Computed values

## clean germanium (111) surface with a 2×2 array of adatoms, reaction Si2H6(g) → Si2H5* + H* (dissociative adsorption; Si2H5 goes to the Ge rest atom and H to the Ge adatom) at an adatom and the nearest rest atom (bare Ge and bare Ge), 1.66 nm² simulation cell
rev-vdW-DF2//r2SCAN+rVV10 results
remark: r2SCAN+rVV10 missed its lab check on barriers; a lower path may exist
activation barrier relative to the adsorbed state: 0.85 eV
saddle-point energy relative to the separated reactants: 0.50 eV
Ea,rev: 1.22 eV
energetic span of the reaction path (largest rise from any state to a later one): 0.85 eV

## hydroxylated α-cristobalite SiO₂(101) with 4.9 single silanols per nm², reaction O-MoOCl3* + H2O → O-MoCl3(OH)2* (addition across a double bond; following O-H* + MoOCl4 → O-MoOCl3* + HCl; the grafted Mo is bonded to one O of the surface), 1.63 nm² simulation cell
rev-vdW-DF2//r2SCAN+rVV10 results
remark: not checked against measurements; a higher saddle may lie on the way
activation barrier relative to the adsorbed state: 1.53 eV
saddle-point energy relative to the separated reactants: 0.69 eV
Ea,rev: 0.54 eV